Compound  System  Functional  Remark  Result
polar dissociation of an isolated SnF₄(PH₃) molecule to SnF₄⁻ and PH₃⁺ by electron impact  -  B2GP-PLYP-D3(BJ)//ωB97X-D3(BJ)  not checked against measurements  thermochemical threshold energy at 0 K 7.85 eV
hydroxylated (101) face of α-cristobalite SiO₂ with 4.9 OH nm⁻² present as single silanols  band of the O-H stretch of hydrogen-bonded OH bonded to Si (one mode per cell) at the reacting site after the step O-MoCl4* + H2O → O-MoCl3(OH)* + HCl (earlier: MoCl5 binds at O-H and loses Cl as HCl), cell area 1.6 nm²  r2SCAN+rVV10  such values missed their lab check in r2SCAN+rVV10; the product may have lower forms  harmonic wavenumber 3651 cm-1; harmonic wavenumber with D in place of H 2660 cm-1
gaseous TiBr2  name: titanium dibromide  r2SCAN-D4//ωB97X-D3(BJ)  the singlet is spin-contaminated, so the true gap is probably about twice this  electronic energy of the singlet relative to the triplet 0.47 eV
F₂ on amorphous Al₂O₃ bearing 7.2 nm⁻² F  non-dissociative adsorption, θ = 0.90 nm⁻²  r2SCAN+rVV10  one small patch, and a learned potential made the glass; the surface is metastable, as it has a lower form; at best metastable, as a reacted form is lower in r2SCAN+rVV10  net Bader charge on the adsorbate -0.11 e; vacuum level shift on adsorption -0.13 eV